bare bixbyite In2O3(111), reaction MoO2Cl2 → MoO2Cl* + Cl* (dissociative adsorption), surface supercell of 1.78 nm² by RPBE//r2SCAN+rVV10 (remark: not checked against measurements; the product has a lower form) → E(product) − E(separated reactants) -1.29 eV, energy of reaction from isolated reactants to product, at the best site identified -1.38 eV
CH₃CH(CH₂)NC(CH₂)NCH(CH₃)CH₃* → CH₃CH(CH₃)NC(CH₂)NCH(CH₂)CH₂* + H* on the Ni/Si-terminated NiSi(010) surface (lattice parameters b < a < c) by r2SCAN+rVV10//rev-vdW-DF2 (remark: not checked against measurements; the surface itself rearranges) → ΔEr (each adsorbed species calculated separately) 0.23 eV
cleavage of N₂H₄* to 2 NH₂* on Mo(110) at 2.3 EtCp nm⁻² precoverage, A = 1.75 nm² by rev-vdW-DF2 (remark: not checked against measurements) → ΔEr (each adsorbed species calculated separately) -2.80 eV
reaction Al(CH3)(Cp)* → Al(Cp)* + CH3* on Al-terminated D023-ZrAl3(110) by r2SCAN+rVV10//rev-vdW-DF2 (remark: this method puts whole depositions too far uphill) → ΔEr (each adsorbed species calculated separately) -0.09 eV